Cd3HgS2Se2 [Amm2, no. 38] / WC / atomic volume 26.3 Å³ per atom